{"formula": "GaK", "sg": "Pnma", "case": "r2SCAN structure, axes b < c < a", "xc": "r2SCAN + Boltzmann transport with a constant mean free path", "remark": "not checked against measurements", "three-axis-averaged transverse orbital Δρ/ρ(0) at Bℓ = 100 T nm (ℓ the mean free path) [%]": 7.4, "three-axis-averaged transverse orbital Δρ/ρ(0) at Bℓ = 1000 T nm (ℓ the mean free path) [%]": 110, "relative resistivity change from orbital motion in a longitudinal magnetic field, averaged over three axes at Bℓ = 100 T nm [%]": 4.1, "relative resistivity change from orbital motion in a longitudinal magnetic field, averaged over three axes at Bℓ = 1000 T nm [%]": 40}
{"formula": "NbNiP2", "sg": "Pnma", "case": "r2SCAN structure, axes b < a < c", "xc": "HSE06 + Boltzmann transport with a constant mean free path", "remark": "not checked against measurements", "three-axis-averaged transverse orbital Δρ/ρ(0) at Bℓ = 100 T nm (ℓ the mean free path) [%]": 2.0, "three-axis-averaged transverse orbital Δρ/ρ(0) at Bℓ = 1000 T nm (ℓ the mean free path) [%]": 54, "relative resistivity change from orbital motion in a longitudinal magnetic field, averaged over three axes at Bℓ = 100 T nm [%]": 0.81, "relative resistivity change from orbital motion in a longitudinal magnetic field, averaged over three axes at Bℓ = 1000 T nm [%]": 20}
{"formula": "HfLa3Sb5", "sg": "P63/mcm", "case": "r2SCAN structure", "xc": "LAK + Boltzmann transport with a constant mean free path", "remark": "not checked against measurements; without dispersion, so weakly bound layers or chains may lie too far apart", "three-axis-averaged transverse orbital Δρ/ρ(0) at Bℓ = 100 T nm (ℓ the mean free path) [%]": 2.0, "three-axis-averaged transverse orbital Δρ/ρ(0) at Bℓ = 1000 T nm (ℓ the mean free path) [%]": 34, "relative resistivity change from orbital motion in a longitudinal magnetic field, averaged over three axes at Bℓ = 100 T nm [%]": 1.4, "relative resistivity change from orbital motion in a longitudinal magnetic field, averaged over three axes at Bℓ = 1000 T nm [%]": 15}
{"formula": "Y3Pd2", "sg": "R-3", "case": "r2SCAN structure", "xc": "HSE06 + Boltzmann transport with a constant mean free path", "remark": "not checked against measurements; a lower, magnetic state may exist", "three-axis-averaged transverse orbital Δρ/ρ(0) at Bℓ = 100 T nm (ℓ the mean free path) [%]": 4.8, "three-axis-averaged transverse orbital Δρ/ρ(0) at Bℓ = 1000 T nm (ℓ the mean free path) [%]": 99, "relative resistivity change from orbital motion in a longitudinal magnetic field, averaged over three axes at Bℓ = 100 T nm [%]": 2.9, "relative resistivity change from orbital motion in a longitudinal magnetic field, averaged over three axes at Bℓ = 1000 T nm [%]": 49}
{"formula": "OsO2", "sg": "Pa-3", "case": "r2SCAN structure", "xc": "LAK + Boltzmann transport with a constant mean free path", "remark": "not checked against measurements", "three-axis-averaged transverse orbital Δρ/ρ(0) at Bℓ = 100 T nm (ℓ the mean free path) [%]": 1.2, "three-axis-averaged transverse orbital Δρ/ρ(0) at Bℓ = 1000 T nm (ℓ the mean free path) [%]": 45, "relative resistivity change from orbital motion in a longitudinal magnetic field, averaged over three axes at Bℓ = 100 T nm [%]": 0.92, "relative resistivity change from orbital motion in a longitudinal magnetic field, averaged over three axes at Bℓ = 1000 T nm [%]": 27}
{"formula": "Sb3SiZr5", "sg": "P63/mcm", "case": "r2SCAN structure", "xc": "r2SCAN+SOC + Boltzmann transport with a constant mean free path", "remark": "not checked against measurements", "three-axis-averaged transverse orbital Δρ/ρ(0) at Bℓ = 100 T nm (ℓ the mean free path) [%]": 4.0, "three-axis-averaged transverse orbital Δρ/ρ(0) at Bℓ = 1000 T nm (ℓ the mean free path) [%]": 89, "relative resistivity change from orbital motion in a longitudinal magnetic field, averaged over three axes at Bℓ = 100 T nm [%]": 2.1, "relative resistivity change from orbital motion in a longitudinal magnetic field, averaged over three axes at Bℓ = 1000 T nm [%]": 34}
{"formula": "CaZn5", "sg": "P6/mmm", "case": "r2SCAN structure", "xc": "HSE06 + Boltzmann transport with a constant mean free path", "remark": "not checked against measurements", "three-axis-averaged transverse orbital Δρ/ρ(0) at Bℓ = 100 T nm (ℓ the mean free path) [%]": 2.7, "three-axis-averaged transverse orbital Δρ/ρ(0) at Bℓ = 1000 T nm (ℓ the mean free path) [%]": 58, "relative resistivity change from orbital motion in a longitudinal magnetic field, averaged over three axes at Bℓ = 100 T nm [%]": 1.2, "relative resistivity change from orbital motion in a longitudinal magnetic field, averaged over three axes at Bℓ = 1000 T nm [%]": 18}
{"formula": "rock salt HPd", "case": "r2SCAN structure", "xc": "HSE06 + Boltzmann transport with a constant mean free path", "remark": "not checked against measurements; the lattice has imaginary phonons at 295 K in one or more functionals", "three-axis-averaged transverse orbital Δρ/ρ(0) at Bℓ = 100 T nm (ℓ the mean free path) [%]": 0.033, "three-axis-averaged transverse orbital Δρ/ρ(0) at Bℓ = 1000 T nm (ℓ the mean free path) [%]": 2.7, "relative resistivity change from orbital motion in a longitudinal magnetic field, averaged over three axes at Bℓ = 100 T nm [%]": 0.088, "relative resistivity change from orbital motion in a longitudinal magnetic field, averaged over three axes at Bℓ = 1000 T nm [%]": 7.9}
{"formula": "Nb3Al2N", "sg": "P4132", "case": "r2SCAN structure", "xc": "LAK + Boltzmann transport with a constant mean free path", "remark": "not checked against measurements", "three-axis-averaged transverse orbital Δρ/ρ(0) at Bℓ = 100 T nm (ℓ the mean free path) [%]": 6.6, "three-axis-averaged transverse orbital Δρ/ρ(0) at Bℓ = 1000 T nm (ℓ the mean free path) [%]": 150, "relative resistivity change from orbital motion in a longitudinal magnetic field, averaged over three axes at Bℓ = 100 T nm [%]": 3.3, "relative resistivity change from orbital motion in a longitudinal magnetic field, averaged over three axes at Bℓ = 1000 T nm [%]": 38}
{"formula": "B2 LuZn", "case": "r2SCAN structure", "xc": "PBEsol + Boltzmann transport with a constant mean free path", "remark": "not checked against measurements", "three-axis-averaged transverse orbital Δρ/ρ(0) at Bℓ = 100 T nm (ℓ the mean free path) [%]": 1.6, "three-axis-averaged transverse orbital Δρ/ρ(0) at Bℓ = 1000 T nm (ℓ the mean free path) [%]": 26, "relative resistivity change from orbital motion in a longitudinal magnetic field, averaged over three axes at Bℓ = 100 T nm [%]": 0.56, "relative resistivity change from orbital motion in a longitudinal magnetic field, averaged over three axes at Bℓ = 1000 T nm [%]": 9.1}
{"formula": "AlPd2", "sg": "Pnma", "case": "r2SCAN structure, axes b < a < c", "xc": "r2SCAN+SOC + Boltzmann transport with a constant mean free path", "remark": "not checked against measurements", "three-axis-averaged transverse orbital Δρ/ρ(0) at Bℓ = 100 T nm (ℓ the mean free path) [%]": 2.2, "three-axis-averaged transverse orbital Δρ/ρ(0) at Bℓ = 1000 T nm (ℓ the mean free path) [%]": 52, "relative resistivity change from orbital motion in a longitudinal magnetic field, averaged over three axes at Bℓ = 100 T nm [%]": 1.1, "relative resistivity change from orbital motion in a longitudinal magnetic field, averaged over three axes at Bℓ = 1000 T nm [%]": 22}
{"formula": "Pt3Ge2", "sg": "Cmcm", "case": "r2SCAN structure, axes a < c < b", "xc": "PBEsol + Boltzmann transport with a constant mean free path", "remark": "not checked against measurements", "three-axis-averaged transverse orbital Δρ/ρ(0) at Bℓ = 100 T nm (ℓ the mean free path) [%]": 1.6, "three-axis-averaged transverse orbital Δρ/ρ(0) at Bℓ = 1000 T nm (ℓ the mean free path) [%]": 40, "relative resistivity change from orbital motion in a longitudinal magnetic field, averaged over three axes at Bℓ = 100 T nm [%]": 1.1, "relative resistivity change from orbital motion in a longitudinal magnetic field, averaged over three axes at Bℓ = 1000 T nm [%]": 23}
{"formula": "PRuSc", "sg": "P-62m", "case": "r2SCAN structure", "xc": "LAK + Boltzmann transport with a constant mean free path", "remark": "not checked against measurements", "three-axis-averaged transverse orbital Δρ/ρ(0) at Bℓ = 100 T nm (ℓ the mean free path) [%]": 0.47, "three-axis-averaged transverse orbital Δρ/ρ(0) at Bℓ = 1000 T nm (ℓ the mean free path) [%]": 31, "relative resistivity change from orbital motion in a longitudinal magnetic field, averaged over three axes at Bℓ = 100 T nm [%]": 0.33, "relative resistivity change from orbital motion in a longitudinal magnetic field, averaged over three axes at Bℓ = 1000 T nm [%]": 19}
{"formula": "4H-Ag", "sg": "P63/mmc", "case": "r2SCAN structure", "xc": "LAK + Boltzmann transport with a constant mean free path", "remark": "not checked against measurements", "three-axis-averaged transverse orbital Δρ/ρ(0) at Bℓ = 100 T nm (ℓ the mean free path) [%]": 0.51, "three-axis-averaged transverse orbital Δρ/ρ(0) at Bℓ = 1000 T nm (ℓ the mean free path) [%]": 8.7, "relative resistivity change from orbital motion in a longitudinal magnetic field, averaged over three axes at Bℓ = 100 T nm [%]": 0.048, "relative resistivity change from orbital motion in a longitudinal magnetic field, averaged over three axes at Bℓ = 1000 T nm [%]": 1.1}
{"formula": "Hf3Cu4Ge2", "sg": "P-62m", "case": "r2SCAN structure", "xc": "r2SCAN + Boltzmann transport with a constant mean free path", "remark": "not checked against measurements", "three-axis-averaged transverse orbital Δρ/ρ(0) at Bℓ = 100 T nm (ℓ the mean free path) [%]": 2.2, "three-axis-averaged transverse orbital Δρ/ρ(0) at Bℓ = 1000 T nm (ℓ the mean free path) [%]": 63, "relative resistivity change from orbital motion in a longitudinal magnetic field, averaged over three axes at Bℓ = 100 T nm [%]": 0.85, "relative resistivity change from orbital motion in a longitudinal magnetic field, averaged over three axes at Bℓ = 1000 T nm [%]": 13}
{"formula": "B20 ReSi", "case": "r2SCAN structure", "xc": "r2SCAN + Boltzmann transport with a constant mean free path", "remark": "not checked against measurements", "three-axis-averaged transverse orbital Δρ/ρ(0) at Bℓ = 100 T nm (ℓ the mean free path) [%]": 0.52, "three-axis-averaged transverse orbital Δρ/ρ(0) at Bℓ = 1000 T nm (ℓ the mean free path) [%]": 25, "relative resistivity change from orbital motion in a longitudinal magnetic field, averaged over three axes at Bℓ = 100 T nm [%]": 0.16, "relative resistivity change from orbital motion in a longitudinal magnetic field, averaged over three axes at Bℓ = 1000 T nm [%]": 7.8}
{"formula": "alpha-ZrSi", "sg": "Pnma", "case": "r2SCAN structure, axes b < c < a", "xc": "HSE06 + Boltzmann transport with a constant mean free path", "remark": "not checked against measurements", "three-axis-averaged transverse orbital Δρ/ρ(0) at Bℓ = 100 T nm (ℓ the mean free path) [%]": 4.5, "three-axis-averaged transverse orbital Δρ/ρ(0) at Bℓ = 1000 T nm (ℓ the mean free path) [%]": 130, "relative resistivity change from orbital motion in a longitudinal magnetic field, averaged over three axes at Bℓ = 100 T nm [%]": 2.1, "relative resistivity change from orbital motion in a longitudinal magnetic field, averaged over three axes at Bℓ = 1000 T nm [%]": 38}
{"formula": "Be2Ta", "sg": "Fd-3m", "case": "r2SCAN structure", "xc": "PBEsol + Boltzmann transport with a constant mean free path", "remark": "not checked against measurements", "three-axis-averaged transverse orbital Δρ/ρ(0) at Bℓ = 100 T nm (ℓ the mean free path) [%]": 1.0, "three-axis-averaged transverse orbital Δρ/ρ(0) at Bℓ = 1000 T nm (ℓ the mean free path) [%]": 39, "relative resistivity change from orbital motion in a longitudinal magnetic field, averaged over three axes at Bℓ = 100 T nm [%]": 0.47, "relative resistivity change from orbital motion in a longitudinal magnetic field, averaged over three axes at Bℓ = 1000 T nm [%]": 13}
{"formula": "FKNb4O5", "sg": "P4/mmm", "case": "r2SCAN structure", "xc": "r2SCAN + Boltzmann transport with a constant mean free path", "remark": "not checked against measurements", "three-axis-averaged transverse orbital Δρ/ρ(0) at Bℓ = 100 T nm (ℓ the mean free path) [%]": 0.59, "three-axis-averaged transverse orbital Δρ/ρ(0) at Bℓ = 1000 T nm (ℓ the mean free path) [%]": 33, "relative resistivity change from orbital motion in a longitudinal magnetic field, averaged over three axes at Bℓ = 100 T nm [%]": 0.049, "relative resistivity change from orbital motion in a longitudinal magnetic field, averaged over three axes at Bℓ = 1000 T nm [%]": 0.96}
{"formula": "Ru2Si", "sg": "Pnma", "case": "r2SCAN structure, axes b < a < c", "xc": "LAK + Boltzmann transport with a constant mean free path", "remark": "not checked against measurements", "three-axis-averaged transverse orbital Δρ/ρ(0) at Bℓ = 100 T nm (ℓ the mean free path) [%]": 1.7, "three-axis-averaged transverse orbital Δρ/ρ(0) at Bℓ = 1000 T nm (ℓ the mean free path) [%]": 37, "relative resistivity change from orbital motion in a longitudinal magnetic field, averaged over three axes at Bℓ = 100 T nm [%]": 0.70, "relative resistivity change from orbital motion in a longitudinal magnetic field, averaged over three axes at Bℓ = 1000 T nm [%]": 16}
{"formula": "Ge2LaLi", "sg": "Pnma", "case": "r2SCAN structure, axes b < a < c", "xc": "LAK + Boltzmann transport with a constant mean free path", "remark": "not checked against measurements", "three-axis-averaged transverse orbital Δρ/ρ(0) at Bℓ = 100 T nm (ℓ the mean free path) [%]": 2.1, "three-axis-averaged transverse orbital Δρ/ρ(0) at Bℓ = 1000 T nm (ℓ the mean free path) [%]": 62, "relative resistivity change from orbital motion in a longitudinal magnetic field, averaged over three axes at Bℓ = 100 T nm [%]": 0.70, "relative resistivity change from orbital motion in a longitudinal magnetic field, averaged over three axes at Bℓ = 1000 T nm [%]": 15}
{"formula": "δ-Al3Ni2", "case": "r2SCAN structure", "xc": "PBEsol + Boltzmann transport with a constant mean free path", "remark": "not checked against measurements", "three-axis-averaged transverse orbital Δρ/ρ(0) at Bℓ = 100 T nm (ℓ the mean free path) [%]": 0.74, "three-axis-averaged transverse orbital Δρ/ρ(0) at Bℓ = 1000 T nm (ℓ the mean free path) [%]": 23, "relative resistivity change from orbital motion in a longitudinal magnetic field, averaged over three axes at Bℓ = 100 T nm [%]": 0.32, "relative resistivity change from orbital motion in a longitudinal magnetic field, averaged over three axes at Bℓ = 1000 T nm [%]": 6.6}
{"formula": "Be12Pd", "sg": "I4/mmm", "case": "r2SCAN structure", "xc": "r2SCAN+SOC + Boltzmann transport with a constant mean free path", "remark": "not checked against measurements", "three-axis-averaged transverse orbital Δρ/ρ(0) at Bℓ = 100 T nm (ℓ the mean free path) [%]": 1.4, "three-axis-averaged transverse orbital Δρ/ρ(0) at Bℓ = 1000 T nm (ℓ the mean free path) [%]": 45, "relative resistivity change from orbital motion in a longitudinal magnetic field, averaged over three axes at Bℓ = 100 T nm [%]": 0.33, "relative resistivity change from orbital motion in a longitudinal magnetic field, averaged over three axes at Bℓ = 1000 T nm [%]": 7.9}
{"formula": "CdPb3Zr5", "sg": "P63/mcm", "case": "r2SCAN structure", "xc": "LAK + Boltzmann transport with a constant mean free path", "remark": "not checked against measurements", "three-axis-averaged transverse orbital Δρ/ρ(0) at Bℓ = 100 T nm (ℓ the mean free path) [%]": 2.9, "three-axis-averaged transverse orbital Δρ/ρ(0) at Bℓ = 1000 T nm (ℓ the mean free path) [%]": 77, "relative resistivity change from orbital motion in a longitudinal magnetic field, averaged over three axes at Bℓ = 100 T nm [%]": 1.7, "relative resistivity change from orbital motion in a longitudinal magnetic field, averaged over three axes at Bℓ = 1000 T nm [%]": 28}
{"formula": "CaGe2Ni2", "sg": "I4/mmm", "case": "r2SCAN structure", "xc": "r2SCAN+SOC + Boltzmann transport with a constant mean free path", "remark": "not checked against measurements", "three-axis-averaged transverse orbital Δρ/ρ(0) at Bℓ = 100 T nm (ℓ the mean free path) [%]": 1.0, "three-axis-averaged transverse orbital Δρ/ρ(0) at Bℓ = 1000 T nm (ℓ the mean free path) [%]": 32, "relative resistivity change from orbital motion in a longitudinal magnetic field, averaged over three axes at Bℓ = 100 T nm [%]": 0.56, "relative resistivity change from orbital motion in a longitudinal magnetic field, averaged over three axes at Bℓ = 1000 T nm [%]": 15}
{"formula": "Li7Sn2", "sg": "Cmmm", "case": "r2SCAN structure, axes c < a < b", "xc": "r2SCAN + Boltzmann transport with a constant mean free path", "remark": "not checked against measurements", "three-axis-averaged transverse orbital Δρ/ρ(0) at Bℓ = 100 T nm (ℓ the mean free path) [%]": 1.7, "three-axis-averaged transverse orbital Δρ/ρ(0) at Bℓ = 1000 T nm (ℓ the mean free path) [%]": 55, "relative resistivity change from orbital motion in a longitudinal magnetic field, averaged over three axes at Bℓ = 100 T nm [%]": 0.57, "relative resistivity change from orbital motion in a longitudinal magnetic field, averaged over three axes at Bℓ = 1000 T nm [%]": 19}
{"formula": "TiP-type HfP", "case": "r2SCAN structure", "xc": "HSE06 + Boltzmann transport with a constant mean free path", "remark": "not checked against measurements", "three-axis-averaged transverse orbital Δρ/ρ(0) at Bℓ = 100 T nm (ℓ the mean free path) [%]": 4.6, "three-axis-averaged transverse orbital Δρ/ρ(0) at Bℓ = 1000 T nm (ℓ the mean free path) [%]": 120, "relative resistivity change from orbital motion in a longitudinal magnetic field, averaged over three axes at Bℓ = 100 T nm [%]": 2.6, "relative resistivity change from orbital motion in a longitudinal magnetic field, averaged over three axes at Bℓ = 1000 T nm [%]": 41}
{"formula": "IrTe2", "sg": "C2/m", "case": "r2SCAN structure, axes b < c < a", "xc": "HSE06 + Boltzmann transport with a constant mean free path", "remark": "not checked against measurements", "three-axis-averaged transverse orbital Δρ/ρ(0) at Bℓ = 100 T nm (ℓ the mean free path) [%]": 0.78, "three-axis-averaged transverse orbital Δρ/ρ(0) at Bℓ = 1000 T nm (ℓ the mean free path) [%]": 31, "relative resistivity change from orbital motion in a longitudinal magnetic field, averaged over three axes at Bℓ = 100 T nm [%]": 0.59, "relative resistivity change from orbital motion in a longitudinal magnetic field, averaged over three axes at Bℓ = 1000 T nm [%]": 22}
{"formula": "La2Rh3Si5", "sg": "Ibam", "case": "r2SCAN structure, axes c < a < b", "xc": "PBEsol + Boltzmann transport with a constant mean free path", "remark": "not checked against measurements", "three-axis-averaged transverse orbital Δρ/ρ(0) at Bℓ = 100 T nm (ℓ the mean free path) [%]": 6.6, "three-axis-averaged transverse orbital Δρ/ρ(0) at Bℓ = 1000 T nm (ℓ the mean free path) [%]": 120, "relative resistivity change from orbital motion in a longitudinal magnetic field, averaged over three axes at Bℓ = 100 T nm [%]": 3.3, "relative resistivity change from orbital motion in a longitudinal magnetic field, averaged over three axes at Bℓ = 1000 T nm [%]": 42}
{"formula": "HfNiSi", "sg": "Pnma", "case": "r2SCAN structure, axes b < a < c", "xc": "r2SCAN + Boltzmann transport with a constant mean free path", "remark": "not checked against measurements", "three-axis-averaged transverse orbital Δρ/ρ(0) at Bℓ = 100 T nm (ℓ the mean free path) [%]": 4.3, "three-axis-averaged transverse orbital Δρ/ρ(0) at Bℓ = 1000 T nm (ℓ the mean free path) [%]": 130, "relative resistivity change from orbital motion in a longitudinal magnetic field, averaged over three axes at Bℓ = 100 T nm [%]": 1.4, "relative resistivity change from orbital motion in a longitudinal magnetic field, averaged over three axes at Bℓ = 1000 T nm [%]": 17}
{"formula": "1T-CNb2S2", "sg": "P-3m1", "case": "r2SCAN structure", "xc": "HSE06 + Boltzmann transport with a constant mean free path", "remark": "not checked against measurements; without dispersion, so weakly bound layers or chains may lie too far apart", "three-axis-averaged transverse orbital Δρ/ρ(0) at Bℓ = 100 T nm (ℓ the mean free path) [%]": 1.6, "three-axis-averaged transverse orbital Δρ/ρ(0) at Bℓ = 1000 T nm (ℓ the mean free path) [%]": 56, "relative resistivity change from orbital motion in a longitudinal magnetic field, averaged over three axes at Bℓ = 100 T nm [%]": 1.2, "relative resistivity change from orbital motion in a longitudinal magnetic field, averaged over three axes at Bℓ = 1000 T nm [%]": 18}
{"formula": "NaCl-type TeY", "case": "r2SCAN structure", "xc": "r2SCAN+SOC + Boltzmann transport with a constant mean free path", "remark": "not checked against measurements; without dispersion, so weakly bound layers or chains may lie too far apart; the lattice has imaginary phonons at 295 K in one or more functionals", "three-axis-averaged transverse orbital Δρ/ρ(0) at Bℓ = 100 T nm (ℓ the mean free path) [%]": 0.75, "three-axis-averaged transverse orbital Δρ/ρ(0) at Bℓ = 1000 T nm (ℓ the mean free path) [%]": 14, "relative resistivity change from orbital motion in a longitudinal magnetic field, averaged over three axes at Bℓ = 100 T nm [%]": 0.35, "relative resistivity change from orbital motion in a longitudinal magnetic field, averaged over three axes at Bℓ = 1000 T nm [%]": 2.9}